DFT results

ScHfRhZn intermetallic (F$\bar{4}$3m), neutral Rh vacancy, 32-site supercell, all Δμ = 0 relative to the elemental phases by hybrid DFT (HSE06) (remark: doubtful: it includes the strain energy of another functional's geometry) => formation enthalpy 3.41 eV
V6Mo, (100) film, about 9 Å thick ({332} on the underlying cubic axes), with Ta for the outermost V by hybrid DFT (HSE06) => theoretical energy band gap 0.00 eV
thallium copper fluoride (TlCuF$_3$) (I4/mcm), (100)-oriented surface, t$_{film}$ = 5.9 Å by PBEsol+DMFT => maximum PM-phase persistent d-shell moment 0.942 μ_B, largest instantaneous d-shell magnetic moment 0.977 μ_B
Sn$_6$Si$_3$Ge (R3m) by PET-OMAD-S (machine-learned potential) => heat of formation 0.11 eV atom⁻¹
KSnFI$_2$ (P2$_1$/m) by r2SCAN+rVV10 => heat of formation -1.76 eV atom⁻¹
SrNiSO$_2$ (Cmcm) by PET-MAD-S 1.6 (machine-learned potential) => highest phonon frequency at q = 0 for the cell used in the calculation 598.0 1/cm
Ge2C (I-4m2) by DFT-PBEsol => mean atomic volume 15.1 A^3/atom
tantalum tungsten sulfide (Ta$_2$W$_3$S$_{10}$) (P1) by rVV10 => N(E) within ~0.4 eV of E$_F$ 0.352 states/eV per atom